Relaxed structures from a DFT study of interstitial O at the Ga core of the 30° Shockley partial in GaAs (F-43m)

They can include metastable forms and reference structures, such as a clean host or a free molecule. Learned potentials proposed many of the starting structures, and made any amorphous part.

The defect in the dipole's cell (As288Ga288O, charge +1), relaxed in r2SCAN:
577
Lattice="21.4436 -19.6645 0.9696 20.3312 19.6645 -0.8532 0 0 16.0337" pbc="T T T"
As 12.494 9.403 -0.361
Ga 28.724 10.224 -0.283
As 17.196 6.13 -0.184
As 24.152 6.123 -0.153
Ga 19.515 6.942 -0.152
Ga 26.456 6.942 -0.208
As 19.488 9.396 -0.165
As 26.426 9.391 -0.211
Ga 14.828 10.213 -0.234
Ga 21.803 10.209 -0.16
As 14.853 12.674 -0.205
Ga 24.113 13.479 -0.153
As 21.914 2.851 -0.071
Ga 17.261 3.68 -0.118
Ga 24.217 3.671 -0.099
As 21.804 12.664 -0.125
Ga 17.18 13.499 -0.13
As 24.136 15.933 -0.077
Ga 22.032 0.399 0.048
As 17.236 15.957 -0.029
Ga 19.569 16.782 -0.019
As 12.97 -0.457 0.143
Ga 15.216 0.413 0.054
Ga 26.867 -2.861 0.236
Ga 12.989 -2.917 0.288
As 31.637 -3.612 0.383
Ga 10.731 -6.303 0.471
Ga 31.618 -6.091 0.493
As 10.758 -3.894 0.476
As 8.393 -7.006 0.597
Ga 6.098 -2.898 0.719
Ga 33.995 -2.866 0.809
As 6.138 -0.424 0.857
Ga 3.899 0.443 0.967
As 34.229 -0.438 1.1
As 41.187 -0.42 1.114
Ga 38.872 0.386 1.237
As 4.217 2.885 1.205
Ga 6.579 3.687 1.266
As 6.635 6.143 1.369
Ga 34.498 3.757 1.487
As 34.53 6.198 1.528
As 32.172 3.072 1.576
Ga 8.98 6.926 1.557
Ga 11.327 10.246 1.618
As 11.427 2.808 1.682
As 13.689 6.128 1.721
Ga 29.913 6.992 1.683
As 29.894 9.433 1.7
As 9.582 -0.621 1.765
Ga 32.18 0.674 1.814
Ga 13.743 3.673 1.797
Ga 27.676 3.688 1.836
As 27.623 6.14 1.789
Ga 16.017 6.942 1.804
As 16.001 9.398 1.782
As 22.961 9.39 1.84
Ga 18.324 10.215 1.835
Ga 25.27 10.204 1.803
As 25.262 12.655 1.832
As 18.434 2.856 1.91
As 25.384 2.855 1.909
Ga 20.746 3.671 1.92
As 20.68 6.124 1.86
Ga 22.991 6.938 1.851
As 18.337 12.673 1.871
Ga 20.656 13.49 1.889
As 30.051 -0.417 1.953
Ga 25.528 0.403 2.014
As 20.706 15.945 1.973
Ga 23.021 16.775 1.954
As 16.28 -0.416 2.114
As 23.227 -0.42 2.052
Ga 11.766 0.396 2.076
Ga 18.579 0.407 2.07
As 18.717 -16.802 2.218
Ga 21.027 -15.961 2.181
As 21.048 -3.685 2.191
Ga 16.412 -2.869 2.217
Ga 23.361 -2.871 2.193
As 21.102 -13.505 2.255
Ga 16.503 -12.666 2.311
Ga 23.423 -12.686 2.263
As 16.506 -10.217 2.336
As 23.45 -10.228 2.291
Ga 18.815 -9.404 2.292
Ga 25.775 -9.416 2.334
As 18.793 -6.951 2.275
As 25.771 -6.957 2.307
Ga 21.106 -6.138 2.259
As 14.119 -3.704 2.307
As 28.063 -3.681 2.285
Ga 30.393 -2.841 2.319
Ga 14.158 -6.158 2.353
Ga 28.098 -6.141 2.378
Ga 9.556 -3.009 2.407
As 30.448 -10.263 2.484
Ga 11.878 -9.439 2.469
As 11.863 -6.997 2.496
As 32.791 -6.943 2.535
Ga 7.233 -6.198 2.614
As 7.25 -3.754 2.667
Ga 7.492 0.416 2.744
Ga 35.129 -6.144 2.754
As 35.181 -3.684 2.833
Ga 37.521 -2.803 2.935
As 2.826 -0.424 2.974
Ga 0.539 0.416 3.035
As 37.526 -0.346 3.144
As 7.795 2.828 3.258
Ga 34.945 0.44 3.357
O 32.863 0.701 3.524
As 35.561 2.864 3.479
Ga 10.169 3.585 3.608
As 10.163 6.07 3.594
Ga 33.383 6.981 3.562
As 12.494 9.401 3.649
Ga 31.097 3.778 3.675
As 31.065 6.212 3.677
Ga 12.492 6.927 3.699
Ga 28.737 10.228 3.718
As 14.928 2.853 3.845
As 28.833 2.875 3.839
As 17.19 6.123 3.824
Ga 26.464 6.95 3.8
As 19.489 9.395 3.84
As 26.433 9.401 3.796
Ga 14.826 10.216 3.771
Ga 21.806 10.211 3.847
As 14.846 12.679 3.799
As 21.92 2.853 3.933
Ga 17.254 3.669 3.894
Ga 24.221 3.673 3.908
As 24.159 6.126 3.853
Ga 19.511 6.939 3.856
As 21.815 12.669 3.879
Ga 17.171 13.504 3.87
Ga 24.128 13.489 3.853
As 24.18 15.948 3.926
Ga 22.064 0.402 4.044
Ga 28.943 0.417 3.972
As 17.22 15.964 3.953
Ga 19.55 16.783 3.984
As 19.77 -0.419 4.064
As 26.661 -0.421 4.054
Ga 15.059 0.409 4.088
As 22.179 -16.786 4.174
Ga 17.55 -15.985 4.233
Ga 24.507 -15.953 4.183
As 17.58 -3.691 4.218
As 24.539 -3.69 4.221
Ga 19.883 -2.871 4.186
As 12.734 -0.436 4.198
As 17.626 -13.517 4.302
As 24.581 -13.499 4.269
Ga 19.939 -12.69 4.265
Ga 26.914 -12.687 4.332
As 19.964 -10.23 4.294
Ga 22.281 -9.413 4.291
As 15.329 -6.966 4.342
As 22.269 -6.957 4.272
Ga 17.634 -6.143 4.281
Ga 24.59 -6.146 4.296
Ga 12.942 -2.884 4.3
Ga 26.859 -2.869 4.254
As 13.05 -10.246 4.439
As 26.949 -10.226 4.352
Ga 15.351 -9.415 4.353
As 29.296 -6.942 4.411
As 31.654 -3.603 4.41
Ga 29.283 -9.415 4.461
Ga 10.672 -6.14 4.487
Ga 31.628 -6.088 4.504
As 10.638 -3.661 4.499
As 8.384 -6.99 4.602
Ga 6.168 -2.9 4.719
As 6.413 -0.437 4.814
Ga 34.035 -2.916 4.881
Ga 4.086 0.417 4.934
As 41.111 -0.416 5.111
Ga 38.795 0.397 5.131
As 4.246 2.873 5.2
Ga 32.345 0.63 5.316
Ga 6.594 3.677 5.258
As 6.645 6.137 5.365
As 34.427 -0.559 5.53
Ga 34.507 3.777 5.501
As 34.535 6.212 5.563
Ga 8.985 6.925 5.558
Ga 11.327 10.245 5.626
As 11.385 2.785 5.713
As 32.216 3.021 5.701
As 13.677 6.111 5.733
Ga 29.911 6.996 5.698
As 29.893 9.435 5.707
Ga 13.723 3.648 5.815
Ga 27.67 3.689 5.839
As 27.62 6.142 5.798
Ga 16.009 6.932 5.811
As 15.998 9.391 5.786
As 22.96 9.388 5.846
Ga 18.322 10.211 5.838
Ga 25.268 10.199 5.81
As 25.257 12.649 5.845
As 18.44 2.855 5.915
As 25.378 2.855 5.918
Ga 20.75 3.671 5.926
As 20.682 6.123 5.866
Ga 22.993 6.936 5.856
As 18.338 12.671 5.867
Ga 20.659 13.49 5.888
Ga 23.028 16.784 5.943
As 30.2 -0.375 5.963
Ga 18.597 0.406 6.042
Ga 25.497 0.402 6.042
As 20.713 15.948 5.963
As 16.305 -0.422 6.061
As 23.204 -0.422 6.072
As 18.701 -16.802 6.22
Ga 21.015 -15.96 6.181
As 21.045 -3.686 6.205
Ga 16.413 -2.874 6.21
Ga 23.357 -2.873 6.205
As 21.096 -13.503 6.261
Ga 16.508 -12.663 6.323
Ga 23.417 -12.679 6.27
As 23.449 -10.223 6.299
Ga 18.815 -9.403 6.304
Ga 25.776 -9.41 6.344
As 18.791 -6.951 6.289
As 25.775 -6.951 6.316
Ga 14.163 -6.162 6.346
Ga 21.104 -6.139 6.27
As 14.121 -3.709 6.285
As 28.072 -3.668 6.294
Ga 30.401 -2.815 6.334
Ga 11.627 0.384 6.271
As 16.507 -10.214 6.351
Ga 11.878 -9.444 6.441
As 11.866 -7.003 6.436
Ga 28.105 -6.131 6.388
As 30.45 -10.264 6.491
As 32.794 -6.946 6.55
Ga 7.227 -6.21 6.63
Ga 9.523 -3.007 6.623
As 7.225 -3.771 6.712
Ga 35.143 -6.188 6.788
As 35.195 -3.739 6.896
As 2.857 -0.413 6.904
Ga 7.351 0.437 6.941
Ga 37.536 -2.888 6.958
Ga 0.56 0.422 6.974
As 37.768 -0.429 7.219
As 9.517 -0.613 7.252
As 7.757 2.855 7.285
Ga 35.509 0.44 7.462
As 35.608 2.905 7.495
Ga 10.147 3.602 7.63
As 10.154 6.08 7.605
Ga 33.371 7.01 7.581
Ga 31.067 3.776 7.712
As 31.062 6.215 7.693
Ga 12.488 6.927 7.708
As 12.495 9.399 7.657
Ga 28.724 10.223 7.724
As 17.196 6.129 7.83
Ga 26.457 6.94 7.811
As 19.487 9.396 7.846
As 26.426 9.391 7.805
Ga 14.834 10.195 7.787
As 14.867 12.651 7.82
Ga 28.988 0.444 7.939
As 14.948 2.85 7.851
As 21.915 2.852 7.944
As 28.811 2.89 7.851
Ga 17.261 3.679 7.897
Ga 24.219 3.671 7.919
As 24.152 6.123 7.862
Ga 19.514 6.942 7.861
Ga 21.803 10.209 7.853
As 21.804 12.664 7.886
Ga 17.192 13.479 7.882
Ga 24.113 13.48 7.86
As 24.136 15.935 7.934
As 26.695 -0.411 8.04
As 17.261 15.936 7.971
Ga 19.589 16.774 7.993
As 19.73 -0.416 8.081
Ga 15.216 0.412 8.07
Ga 22.033 0.399 8.061
As 22.184 -16.783 8.166
Ga 17.585 -15.957 8.246
Ga 24.515 -15.955 8.177
As 17.565 -3.684 8.229
As 24.543 -3.685 8.228
Ga 19.87 -2.867 8.195
As 12.97 -0.457 8.159
As 17.643 -13.5 8.315
As 24.585 -13.5 8.267
Ga 19.953 -12.68 8.276
Ga 26.92 -12.696 8.333
As 19.972 -10.224 8.303
Ga 22.287 -9.408 8.301
As 22.274 -6.953 8.28
Ga 17.623 -6.138 8.291
Ga 24.595 -6.141 8.304
Ga 12.988 -2.918 8.304
Ga 26.862 -2.861 8.26
As 26.951 -10.232 8.358
Ga 15.341 -9.407 8.363
As 15.315 -6.955 8.353
As 29.297 -6.941 8.42
As 31.65 -3.593 8.419
As 13.029 -10.208 8.453
Ga 29.284 -9.416 8.468
Ga 10.73 -6.304 8.486
Ga 31.627 -6.078 8.513
As 10.757 -3.895 8.492
As 8.392 -7.007 8.608
Ga 6.098 -2.897 8.731
Ga 34.012 -2.821 8.874
As 6.138 -0.424 8.867
Ga 3.899 0.446 8.972
As 41.251 -0.428 9.121
Ga 38.973 0.412 9.192
As 4.217 2.887 9.216
As 34.173 -0.377 9.338
Ga 6.579 3.687 9.28
As 6.635 6.144 9.385
Ga 34.498 3.755 9.53
As 34.529 6.196 9.56
Ga 8.981 6.927 9.573
Ga 11.329 10.247 9.634
As 11.426 2.807 9.699
As 32.196 3.002 9.697
As 13.689 6.125 9.738
Ga 29.899 7.018 9.699
As 29.887 9.452 9.714
As 9.579 -0.62 9.779
Ga 13.743 3.67 9.814
As 27.619 6.14 9.809
Ga 16.019 6.934 9.822
As 16.006 9.387 9.802
Ga 25.268 10.206 9.817
As 25.26 12.657 9.847
As 18.433 2.856 9.926
As 25.379 2.857 9.93
Ga 20.744 3.672 9.935
Ga 27.673 3.684 9.874
As 20.678 6.125 9.875
Ga 22.99 6.939 9.866
As 22.959 9.392 9.855
Ga 18.328 10.206 9.852
As 18.345 12.663 9.888
Ga 20.663 13.484 9.905
As 30.053 -0.41 9.98
Ga 25.518 0.404 10.032
As 20.716 15.94 9.99
Ga 23.03 16.774 9.971
As 16.281 -0.415 10.13
As 23.22 -0.42 10.067
Ga 11.764 0.395 10.092
Ga 18.58 0.407 10.085
As 18.738 -16.788 10.229
Ga 21.046 -15.955 10.191
As 21.046 -3.685 10.208
Ga 16.412 -2.868 10.234
Ga 23.358 -2.872 10.21
As 21.11 -13.5 10.27
Ga 16.503 -12.666 10.331
Ga 23.429 -12.683 10.279
As 23.452 -10.227 10.307
Ga 18.815 -9.404 10.309
As 18.792 -6.951 10.292
As 25.77 -6.958 10.324
Ga 21.104 -6.138 10.275
As 14.119 -3.702 10.324
As 28.056 -3.681 10.304
Ga 30.376 -2.826 10.342
As 16.505 -10.216 10.355
Ga 25.776 -9.415 10.35
Ga 14.158 -6.155 10.37
Ga 28.096 -6.139 10.396
Ga 9.555 -3.007 10.422
Ga 32.175 0.664 10.408
As 30.45 -10.262 10.501
Ga 11.875 -9.431 10.488
As 11.862 -6.99 10.514
As 32.797 -6.941 10.553
Ga 7.231 -6.195 10.625
As 7.248 -3.751 10.681
Ga 35.14 -6.163 10.772
Ga 7.487 0.416 10.76
As 35.201 -3.704 10.855
Ga 37.555 -2.893 10.949
As 2.851 -0.427 10.989
Ga 0.576 0.423 11.052
As 37.805 -0.439 11.163
Ga 35.521 0.362 11.277
As 7.792 2.828 11.275
As 35.624 2.854 11.482
Ga 10.167 3.584 11.624
As 10.162 6.068 11.611
Ga 33.38 6.996 11.581
Ga 31.087 3.856 11.701
As 31.049 6.271 11.696
Ga 12.492 6.925 11.715
As 12.495 9.398 11.665
Ga 28.727 10.245 11.731
As 17.191 6.121 11.844
Ga 26.457 6.955 11.815
As 26.428 9.406 11.811
Ga 14.829 10.206 11.789
As 14.854 12.666 11.815
As 14.928 2.852 11.862
As 21.914 2.854 11.95
As 28.845 2.865 11.86
Ga 17.254 3.668 11.912
Ga 24.213 3.674 11.924
As 24.154 6.128 11.869
Ga 19.512 6.938 11.875
As 19.49 9.394 11.861
Ga 21.807 10.21 11.865
As 21.816 12.668 11.9
Ga 17.183 13.481 11.893
Ga 24.129 13.489 11.872
As 24.18 15.948 11.947
Ga 28.92 0.384 12.002
As 17.242 15.937 11.984
Ga 19.568 16.771 12.006
As 19.768 -0.418 12.082
As 26.634 -0.422 12.075
Ga 15.059 0.409 12.104
Ga 22.061 0.403 12.061
As 22.19 -16.781 12.19
Ga 17.585 -15.962 12.248
Ga 24.516 -15.95 12.2
As 17.58 -3.689 12.235
As 24.533 -3.692 12.237
Ga 19.882 -2.87 12.203
As 12.734 -0.434 12.215
As 17.644 -13.503 12.319
As 24.586 -13.496 12.286
Ga 19.954 -12.682 12.282
Ga 26.918 -12.685 12.349
As 19.968 -10.225 12.311
Ga 22.285 -9.41 12.308
As 22.269 -6.955 12.289
Ga 17.635 -6.141 12.298
Ga 24.589 -6.146 12.313
Ga 12.941 -2.882 12.316
Ga 26.85 -2.868 12.271
As 26.952 -10.224 12.368
Ga 15.353 -9.409 12.37
As 15.33 -6.961 12.359
As 29.301 -6.936 12.426
As 31.665 -3.588 12.416
As 13.051 -10.234 12.457
Ga 29.286 -9.41 12.477
Ga 10.67 -6.134 12.504
Ga 31.632 -6.073 12.518
As 10.636 -3.656 12.516
As 8.38 -6.977 12.617
Ga 6.169 -2.901 12.738
As 6.414 -0.438 12.835
Ga 34.049 -2.855 12.86
Ga 32.26 0.656 12.894
Ga 4.088 0.418 12.961
As 41.179 -0.429 13.136
Ga 38.902 0.413 13.207
As 4.246 2.874 13.221
As 34.388 -0.438 13.277
Ga 6.594 3.677 13.277
As 6.645 6.137 13.383
Ga 34.521 3.758 13.502
As 32.232 2.989 13.648
As 34.539 6.197 13.563
Ga 8.986 6.926 13.575
Ga 11.328 10.247 13.64
As 11.384 2.785 13.73
Ga 29.888 7.038 13.706
As 29.883 9.467 13.722
Ga 13.723 3.648 13.832
Ga 27.662 3.69 13.837
As 13.677 6.111 13.751
As 27.613 6.146 13.811
Ga 16.009 6.932 13.831
As 15.997 9.392 13.807
Ga 25.267 10.201 13.829
As 18.439 2.855 13.934
As 25.37 2.857 13.933
Ga 20.749 3.671 13.944
As 20.681 6.123 13.885
Ga 22.992 6.936 13.874
As 22.959 9.388 13.866
Ga 18.322 10.21 13.861
As 25.256 12.65 13.865
As 18.339 12.669 13.899
Ga 20.659 13.488 13.911
As 30.247 -0.353 13.974
As 20.713 15.945 13.994
Ga 23.029 16.783 13.968
As 16.305 -0.421 14.078
As 23.195 -0.422 14.093
Ga 18.597 0.406 14.06
Ga 25.484 0.404 14.06
As 18.725 -16.788 14.238
Ga 21.037 -15.954 14.203
As 21.044 -3.686 14.223
Ga 16.414 -2.872 14.228
Ga 23.356 -2.873 14.222
As 21.105 -13.499 14.28
Ga 16.51 -12.664 14.337
Ga 23.424 -12.676 14.289
As 23.452 -10.22 14.316
Ga 18.816 -9.403 14.321
As 18.791 -6.951 14.306
As 25.777 -6.949 14.332
Ga 21.104 -6.139 14.288
As 14.121 -3.706 14.302
As 28.077 -3.663 14.304
Ga 30.401 -2.792 14.332
Ga 11.627 0.385 14.289
As 16.508 -10.214 14.367
Ga 25.779 -9.408 14.36
Ga 14.163 -6.158 14.363
Ga 28.106 -6.127 14.401
As 30.45 -10.264 14.507
Ga 11.876 -9.435 14.457
As 11.866 -6.995 14.453
As 32.792 -6.943 14.56
Ga 9.523 -3.006 14.642
Ga 7.226 -6.209 14.652
As 7.225 -3.77 14.732
Ga 35.137 -6.172 14.781
As 35.192 -3.721 14.868
As 2.859 -0.414 14.936
Ga 37.538 -2.888 14.967
Ga 0.563 0.42 15.025
Ga 7.351 0.436 14.963
As 37.774 -0.434 15.201
As 9.517 -0.613 15.273
Ga 35.506 0.425 15.276
As 7.757 2.854 15.304
As 35.615 2.887 15.489
Ga 10.147 3.603 15.647
Ga 31.054 3.809 15.629
As 10.154 6.081 15.622
Ga 33.374 7.008 15.578
As 31.056 6.238 15.673
Ga 12.488 6.93 15.725
As 28.811 2.894 15.845
Ga 28.986 0.445 15.927
As 14.948 2.851 15.869
As 26.696 -0.411 16.049
As 19.729 -0.416 16.101
As 22.185 -16.784 16.195
Ga 24.515 -15.957 16.201
As 17.565 -3.684 16.246
As 24.547 -3.684 16.244
Ga 19.871 -2.867 16.213
Ga 17.587 -15.962 16.264
As 17.644 -13.503 16.329
As 24.584 -13.502 16.287
Ga 19.953 -12.681 16.293
As 19.972 -10.225 16.32
Ga 22.288 -9.408 16.318
As 22.276 -6.953 16.297
Ga 17.623 -6.138 16.308
Ga 24.596 -6.14 16.32
Ga 26.919 -12.698 16.351
As 26.949 -10.235 16.375
Ga 15.342 -9.406 16.378
As 15.316 -6.955 16.369
As 29.291 -6.948 16.434
As 13.031 -10.209 16.462
Ga 29.282 -9.42 16.484
